First-principles data

Crystal & System & Theory & Remark & Specific resistance of the spin-up channel [fΩ m²] & Spin-down RA product [fΩ m²] \\
\hline
Mn substituting for Si at the (131) twin boundary in C54 TiSi$_{2}$ & solute loading 2.74 atoms nm⁻², a the shortest axis, c the longest & LDA + Landauer transport & the same calculation in r2SCAN missed its lab check on pure metals' clean boundaries; what a magnetic solute adds depends strongly on the functional; may not be converged & 4.35 & 3.95 \\